Computed values

crystal & space group & system & method & remark & result \\
\hline
amorphous InGaZnO₄ surface carrying 6.9 × 10¹⁴ OH/cm² & - & band of the symmetric Zn-O stretch of O bonded to Al and two Zn (mixed with the Zn-O stretch of OH bonded to two Zn; In-O stretch of OH bonded to Al and In; one mode per cell) at the reacting site after the step O-AlCl2* + H2O → O-AlCl(OH)* + HCl (earlier: AlCl3 monomer binds at O-H and loses Cl as HCl), 1.2 nm² cell & DFT-PBEsol & such values missed their lab check in r2SCAN+rVV10; one small patch, and a learned potential made the glass; the product may have lower forms; less sure, as it couples to atoms that were held & ν̃_harm 434 cm⁻¹ \\
amorphous Ga-Zn mixed oxide with a molar Ga-to-Zn ratio of 5:1 & - & O atom (of a hydroxyl; neighbours Ga at 1.92 Å (which has 5 O), Ga at 1.94 Å (4 O); H at 0.988 Å; 0.99 Å from the defect) at an O vacancy holding two H (charge +2; as one H on metal and a hydroxyl; the missing O was bonded to 3 Ga; nearest metals Ga at 1.9 Å, Ga at 2.0 Å, Ga at 2.1 Å, Zn at 3.0 Å and Ga at 3.1 Å) & DFT (r2SCAN) & such values missed their lab check; a learned potential made the glass & ¹⁷O QCC (C_Q) 6.96 MHz; asymmetry parameter of the nuclear quadrupole interaction 0.50 \\
aqueous cleavage of the Si-C bond of SiH-CH2 at a corner of the cage Si4(CH2)6, whose other corners bear H (a cluster model of SiC) by water & - & 3 further explicit waters, in pure water, associative path & ωB97M-V/SMD//B3LYP-D4 & this method missed its lab check & largest free energy barrier at 25 °C measured from the reactants or any preceding minimum 218.3 kJ mol⁻¹; log10 of the pseudo-first-order Eyring rate constant per bond in s⁻¹ at 25 °C in pure water -25.4 \\
TiSi & Pnma, orthorhombic & isolated [001] nanowire with a diameter of 1.06 nm, made, 30 atoms per repeat, as Ti15Si15, 300 K, current along the wire & DFT (r2SCAN) & not checked against measurements; magnetic here, unlike the bulk, perhaps spuriously; another spin state competes & Sharvin conductance 2.16 G₀; specific ballistic conductance Gb/A 0.189 ×10¹⁵ S/m²; specific ballistic conductance (G/A) divided by its bulk value 0.813; (σ/τ)/(σ/τ)_bulk at equal constant τ 0.309; ratio of majority-spin to total ballistic conductance 36 % \\
α-quartz SiO2(10-10) with 7.6 vicinal silanols per nm² & - & F atom (in F5W; bonded to W; accepting an H bond from O; one of 5 alike) of the adsorbed product of the step O-H* + WF6 → O-WF5* + HF, coverage 0.76 per nm² & HSE06 ΔSCF on r2SCAN+rVV10 geometries & its lab check passed, but had no case like this; the product may have lower forms & BE(F 1s) relative to E_vac of the surface prior to adsorption (single-line experimental calibration) 692.17 eV \\
strontium-doped Hf₀.₅Zr₀.₅O₂ in the polar Pca2_1 phase, Sr on 3.12% of cation sites with compensating V_O on 1.56% of O sites & - & (111) film at -1% biaxial strain, one quasi-random Zr16Hf15SrO63 cell, uniform polarization reversal with oxygen crossing the cation planes, through Pbcm & r2SCAN+rVV10 & not checked against measurements & barrier height for polarization switching 141.2 meV per formula unit; reaction energy of polarization switching, E_final − E_initial, without dopant rearrangement 0.2 meV per formula unit; spontaneous polarization Ps (half the switched charge along c) 64.1 μC cm⁻²; spontaneous polarization along the film normal 37.7 μC cm⁻² \\
reaction Cu(Me-amd)* → Cu* + Me-amd* on Al-terminated θ-CuAl2(001) precovered with 2.7 CH3CH(CH2)CH3 per nm² & - & 1.46 nm² cell, Me-amd: N,N'-dimethylacetamidinate & rev-vdW-DF2 & this method missed its lab check on clean surfaces' barriers; the saddle has no imaginary mode on a rigid slab; the surface itself rearranges; the search may have missed a lower arrangement of the layer; the clean surface was searched harder than the layer & ΔETS relative to the clean surface (gas-phase reference for both) -0.18 eV \\
monolayer MoTe₂ with an adsorbed Au_6 cluster & - & lowest form found, unreacted with the surface & rev-vdW-DF2 & the same calculation in r2SCAN+rVV10 missed its lab check; the program warned about an electronic state; the flat form isn't level & detachment energy of one atom to an isolated adatom 1.78 eV \\
wurtzite GaN & P63mc & In on Ga's site next to Mn on Ga's site, charge +1, spin 3/2, about C1 symmetry, nucleus: Ga with 4 N at 1.93 to 1.97 Å, 3.21 Å from the atom with the most spin & hybrid DFT (HSE06) & the isotropic part lacks core polarization & ⁶⁹Ga isotropic hyperfine coupling 24.8 MHz; ⁶⁹Ga anisotropic hyperfine parameter b (A∥ = a + 2b) 1.82 MHz \\
a-Hf₂Si₂O₅N₂ & - & reaction Hf-O + H2 → Hf-H + H-O of one molecule with one Hf-O bond, at one 2.17 Å bond picked as typical, with the attacked Hf bonded to 6 O and 1 N, and the leaving O to 1 Si and 2 Hf at angles of 98° and 121° to the bond, with the molecule beside it, before it reacts & r2SCAN+rVV10 & a learned potential made the glass & QTAIM charge of the attacked Hf center 2.57 e; net atomic charge of the leaving O from Bader analysis -1.52 e; Bader charge of the molecule-derived attacking H 0.12 e; partial charge (Bader) on the transferred H -0.13 e \\
TiSi2 & Cmcm & Pt on Ti's site, rich limits set by the pure elements or spontaneous vacancies, ignoring other compounds & optB86b-vdW on r2SCAN geometries & not checked against measurements & defect formation energy of dissolved Pt, Ti-rich chemical potentials, bulk Pt reference 2.62 eV; defect formation energy of dissolved Pt, Si-rich chemical potentials, bulk Pt reference 0.92 eV \\
otherwise clean AlN(10-10) surface & - & reaction SiH4(g) + NH2* → NH(SiH3)* + H2(g) (exchange with a surface group; the two bonds swap partners) at a surface Al atom, a neighbouring N bears H, 1.23 nm² cell & transition-state theory on ωB97M-V//r2SCAN+rVV10 & not checked against measurements; other bonds change too & log10 of the gas-surface reaction rate in s⁻¹ per free site at a reactant gas pressure of 1 Torr and 1100 °C -2.3; log10 of the gas-surface reaction rate in s⁻¹ per free site at a reactant gas pressure of 1 Torr and 1350 °C -1.6; log10 of the gas-surface reaction rate in s⁻¹ per free site at a reactant gas pressure of 1 Torr and 1600 °C -1.1; log10 of the rate constant in s⁻¹ from the adsorbed state at 1100 °C 7.1; log10 of the rate constant in s⁻¹ from the adsorbed state at 1350 °C 8.0 \\
the reaction CH3OH* → CH3* + OH* on Ru(0001) precovered with 1.3 dmbd per nm² & - & 1.59 nm² cell, dmbd: 2,3-dimethylbutadiene & r2SCAN+rVV10//rev-vdW-DF2 & the same calculation in rev-vdW-DF2 missed its lab check on clean surfaces' barriers; only an estimate, as no saddle converged; the clean surface's cell may differ in width & ΔETS relative to the clean surface (gas-phase reference for both) -0.46 eV \\
amorphous In-Zn mixed oxide with a molar In-to-Zn ratio of 1:2 & - & mean spectrum of 8 random O atoms, defect-free, quenched sample 2, 1 eV broadening, energy scale calibrated to ZnO's measured peak & LAK with a full core hole on r2SCAN geometries & such values missed their lab check; a learned potential made the glass & E_onset (O K-edge, σ = 0.25 Mb) 531.76 eV; O K-edge XAS centroid (528–548 eV) 538.38 eV; O K-edge XANES peak energy (peak 1 of 2) 533.7 eV; absorption peak position E_peak at the O K edge (peak 2 of 2) 537.3 eV \\
HfO₂(-111) (monoclinic, hydroxylated, 2.3 terminal OH nm⁻² + 2.3 bridging OH nm⁻²) & - & O atom (bonded to C, and to Hf of the surface; O-C 1.16 Å, O-surface Hf 2.50 Å) of intact adsorbed Co(CO)3(NO), coverage 0.76 per nm² & PBEsol ΔSCF on r2SCAN+rVV10 geometries & not checked against measurements; a bond of the surface opens & EB(O 1s) − EB(O 1s, O bonded to C in Co(CO)₃(NO) gas) -1.75 eV \\
PtAl2 & Fm-3m & free-standing 0.63 nm thick (110) film, 3 atomic layers, 300 K, current along [001] & RPBE on rescaled r2SCAN geometries & not checked against measurements & ballistic conductance per unit width G/W 7.04 G₀/nm; specific ballistic conductance Gb/A 0.861 ×10¹⁵ S/m²; specific ballistic conductance (G/A) divided by its bulk value 0.958; (σ/τ)/(σ/τ)_bulk at equal constant τ 0.671 \\
Cu & Fm-3m, cubic & scandium diffusion via vacancies, on Cu's site, paired with a vacancy of Cu & DFT (r2SCAN) & this method missed its lab check on differences between solutes & diffusion activation energy at the equilibrium vacancy concentration 1.61 eV; diffusion activation energy at constant vacancy concentration 0.45 eV \\
cubic Y2O3 & Ia-3 & Zr on Y's site next to interstitial H, charge -1, spin 1/2, on the Y site with 6 O at a mean 2.28 Å, about C1 symmetry, nucleus: O with 1 Zr at 2.18 Å and 3 Y at 2.25 to 2.30 Å, 2.18 Å from the atom with the most spin & PBEsol on HSE06 geometries & - & ¹⁷O A_iso -7.70 MHz; axial component of the ¹⁷O hyperfine tensor, (A∥ − A_iso)/2 -3.30 MHz; ¹⁷O quadrupole coupling constant -1.06 MHz; atomic spin population (Voronoi partitioning) 0.056 electrons \\
interfacial Zr in the Mo(110)/Ti-TiN(111) coincidence interface (Ti-terminated TiN) & - & one solute atom per 0.98 nm², matched at 14:13 surface cells, rotated by 0.8°, TiN strained by 0.2% and -2.7% & DFT-PBEsol & the same calculation in r2SCAN missed its lab check; an idealized interface, with no sites tried inside the TiN & Rice-Wang ΔW_sep per solute, solute retained on the cleaved TiN surface (< 0 embrittling) 0.97 eV \\
O-vacancy defect near the HfO₂(100) (orthorhombic)/SiO₂ (amorphous) interface & - & 0.3 Å into the orthorhombic HfO2 from interface 1, at a site bonded to 2 Hf + 1 Si & HISS & one site in one model; includes a wider rearrangement of the stack; the same calculation in HSE06 missed its lab check & spacing of the (q/q−1) and (q+1/q) charge transition levels, U_eff = ε(q/q−1) − ε(q+1/q), at q = +1 -1.76 eV; spacing of the (q/q−1) and (q+1/q) charge transition levels, U_eff = ε(q/q−1) − ε(q+1/q), at q = 0 2.16 eV \\
an O vacancy with 2 N in place of 2 O beside it near the interface of Al2O3 on As-terminated In0.5Ga0.5As(001) & - & 1.0 Å into the amorphous Al2O3 from interface 1, the upper As-terminated (001) face of In0.5Ga0.5As against Al2O3 & HISS & one site in one model; shallow levels aren't counted; includes a wider rearrangement of the stack; its depth differs with its charge & defect charge q stable over the whole In₀.₅Ga₀.₅As bandgap 0.00 e \\
amorphous In-Zn mixed oxide with a molar In-to-Zn ratio of 1:3 & - & O atom (bonded to 1 In and 2 Zn; 3.21 Å from the defect) at an O vacancy holding one H (charge +1; as H on metal; the missing O was bonded to 1 In and 3 Zn; nearest metals Zn at 2.0 Å, Zn at 2.1 Å, In at 2.4 Å, Zn at 2.8 Å and Zn at 3.4 Å) & HSE06 on r2SCAN geometries & such values missed their lab check; a learned potential made the glass & ¹⁷O QCC (C_Q) 4.57 MHz \\
amorphous Ga-Zn mixed oxide with a molar Ga-to-Zn ratio of 1:5 & - & H atom (neighbours Zn at 1.69 Å (which has 3 O), Zn at 2.02 Å (4 O); nearest O at 2.61 and 2.69 Å) at interstitial H (charge -1; as H on metal; nearest metals Zn at 1.7 Å, Zn at 2.0 Å, Zn at 2.4 Å, Zn at 2.5 Å and Zn at 2.9 Å) & LAK on r2SCAN geometries & such values missed their lab check, which had only other elements; a learned potential made the glass; usually not the lowest form at this charge & ²H quadrupolar coupling constant (C_Q) 0.040 MHz; asymmetry parameter of the nuclear quadrupole interaction 0.12 \\
H-terminated Si(100)-(2×1) (one H per dimer atom) & - & band of the skeletal bend at C bonded to two C and Si (mixed with the skeletal bend at CH bonded to two C; one mode per cell) at the reacting site after the step Si-H* + SiPh(OMe)3 → Si-SiPh(OMe)2* + MeOH, 1.2 nm² cell & r2SCAN+rVV10 & the product may have lower forms & band composition (share of the assigned motion) 25 % \\